2-atom Au cluster on TiN(111) capped by 1 ML NH occupying the N sites of the following layer, lowest-lying isomer found, unreacted with the support | RPBE (remark: the same calculation in r2SCAN+rVV10 missed its lab check; an idealized termination) | binding energy per atom relative to isolated adatoms (positive = bound): 0.20 eV | energy required to detach a single atom from the cluster onto the bare surface as an isolated adatom: 0.39 eV | energy per metal atom referenced to the bulk phase of the metal: 1.13 eV | per-atom atomisation energy of the adsorbed cluster into gas-phase atoms, leaving the clean slab: 1.33 eV
Ni_4 cluster on monolayer WS2, lowest-lying isomer found, unreacted with the support | rev-vdW-DF2 (remark: the same calculation in r2SCAN+rVV10 missed its lab check) | binding energy per atom relative to isolated adatoms (positive = bound): 0.12 eV | energy required to detach a single atom from the cluster onto the bare surface as an isolated adatom: 0.17 eV | energy per metal atom referenced to the bulk phase of the metal: 1.59 eV | energy required to break up into separate 2- and 2-atom clusters on the surface: 0.31 eV
Sb ad-cluster of 3 atoms on Si(111) with full H termination, one H to each top Si atom, lowest-lying isomer found, unreacted with the support | rev-vdW-DF2 (remark: the same calculation in r2SCAN+rVV10 missed its lab check; rests on an intact structure that is metastable against reacting with the surface) | binding energy per atom relative to isolated adatoms (positive = bound): 1.84 eV | energy required to detach a single atom from the cluster onto the bare surface as an isolated adatom: 2.33 eV | per-atom atomisation energy of the adsorbed cluster into gas-phase atoms, leaving the clean slab: 2.03 eV
Cu_6 cluster on monolayer MoS2, lowest-lying isomer found, unreacted with the support | HSE06+D3(BJ)//r2SCAN+rVV10 (remark: the same calculation in r2SCAN+rVV10 missed its lab check) | binding energy per atom relative to isolated adatoms (positive = bound): 0.85 eV | per-atom atomisation energy of the adsorbed cluster into gas-phase atoms, leaving the clean slab: 2.31 eV | energy required to break up into separate 4- and 2-atom clusters on the surface: 2.23 eV
Al ad-cluster of 2 atoms on Ru(0001), lowest-lying isomer found, unreacted with the support | r2SCAN+rVV10 (remark: this method missed its lab check; the program warned about an electronic state) | binding energy per atom relative to isolated adatoms (positive = bound): -0.01 eV | energy required to detach a single atom from the cluster onto the bare surface as an isolated adatom: -0.03 eV | energy per metal atom referenced to the bulk phase of the metal: -0.75 eV | per-atom atomisation energy of the adsorbed cluster into gas-phase atoms, leaving the clean slab: 4.49 eV
Ni_3 on clean β-Si3N4(0001), lowest-lying isomer found, unreacted with the support | DFT (PBEsol) (remark: the same calculation in r2SCAN+rVV10 missed its lab check; a cluster changed between flat and heaped in this method; its magnetic state differs between methods; the surface is metastable, as it has a lower form) | binding energy per atom relative to isolated adatoms (positive = bound): -0.08 eV | energy required to detach a single atom from the cluster onto the bare surface as an isolated adatom: -0.16 eV | energy per metal atom referenced to the bulk phase of the metal: 0.42 eV | per-atom atomisation energy of the adsorbed cluster into gas-phase atoms, leaving the clean slab: 5.03 eV
clean α-Al2O3(0001) surface with an adsorbed Ta_4 cluster, lowest-lying isomer found, unreacted with the support | HSE06+D3(BJ)//r2SCAN+rVV10 (remark: the same calculation in r2SCAN+rVV10 missed its lab check; the flat form isn't level) | binding energy per atom relative to isolated adatoms (positive = bound): 1.89 eV | per-atom atomisation energy of the adsorbed cluster into gas-phase atoms, leaving the clean slab: 5.56 eV | energy required to break up into separate 2- and 2-atom clusters on the surface: 4.14 eV
2-atom ruthenium cluster supported on α-cristobalite SiO2(101) with Si-H groups at a coverage of 4.9 nm⁻², lowest-energy configuration found, surface reaction allowed | DFT (PBEsol) (remark: the same calculation in r2SCAN+rVV10 missed its lab check; it reacts with the surface, and a lower structure may well be missing) | binding energy per atom relative to isolated adatoms (positive = bound): 1.46 eV | energy per metal atom referenced to the bulk phase of the metal: 3.37 eV | per-atom atomisation energy of the adsorbed cluster into gas-phase atoms, leaving the clean slab: 4.40 eV